Computed values

1. NbRhCo4 [F-43m]: HSE06 volume 12.9 Å³ per atom
2. MgScCu2 [P6_3/mmc]: LDA density of states within about 0.2 eV of the Fermi level 0.749 states/eV per atom
3. AgZrRuRh [F-43m]: HSE06 (remark: without LO-TO splitting) top optical phonon 177 cm⁻¹
4. LuCuSe2 [Pnma], on the lattice of ScCuSe2: HSE06 computed band gap 2.02 eV
5. LaNiGe [I41md]: r2SCAN energy of formation -0.77 eV per atom
6. WMnNiAl [F-43m], +3% shear strain between [001] and [110]: r2SCAN (remark: without LO-TO splitting) top optical phonon 352 cm⁻¹
7. LaGa3Al [I4mm]: PBEsol (remark: without LO-TO splitting) top optical phonon 331 cm⁻¹
8. CsRbF2 [P4/mmm]: SCAN+rVV10 computed band gap 7.04 eV
9. SrLaAg2Sn2 [P-3m1], on the lattice of SrLaAg2Ge2: r²SCAN+SOC computed band gap 0.00 eV
10. PtPd5 [P-6m2]: r2SCAN volume 15.0 Å³ per atom
11. AgCuAlGaTe4 [I-4]: r2SCAN energy of formation -0.36 eV per atom
12. Ti10PbSi [C2/m]: r²SCAN+SOC energy of formation -0.16 eV per atom
13. RbKCu2Se2 [P-3m1]: PBEsol elastic constant C33 48.81 GPa, elastic constant C44 17.24 GPa, Poisson's ratio (Hill average) 0.245, longitudinal speed of sound in a polycrystal 3.949 km/s, transverse speed of sound in a polycrystal 2.295 km/s, elastic Debye temperature 261.0 K
14. ZnThBr6 [C2/m]: r²SCAN+D3(BJ) mean electron mass 0.65 electron masses
15. Ba3HfSnPbO9 [P3m1]: MACE-MPA-0+D3(BJ) (machine-learned potential) bulk modulus 138 GPa
16. Li2TaBiO6 [R3]: LDA energy of formation -2.25 eV per atom
17. Ta2NbMoS8 [Pmm2]: HSE06+D3(BJ) (remark: without LO-TO splitting) top optical phonon 437 cm⁻¹
18. Ca2VO4 [I4/mmm]: LDA net moment 0.11 μB per atom
19. GeSb2S2Te2 [R3m]: r²SCAN+rVV10 density 5.562 g/cm³, mean distance to the nearest neighbour 2.809 Å, lattice constant a 4.048 Å, lattice constant c 40.10 Å, mean distance from the Sb site to its 6 nearest neighbours 2.863 Å
20. Hf2V2CN3 [P4/mmm]: SevenNet-0 (machine-learned potential) bulk modulus 314 GPa
21. SnGe8Si3 [Pmm2]: r2SCAN volume 23.0 Å³ per atom
22. CsTlY2Se4 [P-6m2]: r2SCAN density 5.597 g/cm³, mean distance to the nearest neighbour 3.031 Å, lattice constant a 4.203 Å, lattice constant c 16.12 Å, mean distance from the Tl site to its 6 nearest neighbours 3.338 Å
23. CsMgAuSe2 [P2/c]: r2SCAN (remark: doubtful) hole mass (harmonic mean over directions) 0.557 m_e
24. K5CuO4 [C2/m]: r²SCAN+D3(BJ) (remark: without LO-TO splitting) top optical phonon 506 cm⁻¹